Calculated properties

Q: What does DFT-r2SCAN give for BaCaGe4O10 in P1?
A: The average distance between Ba and its 8 nearest neighbours is 2.686 Å.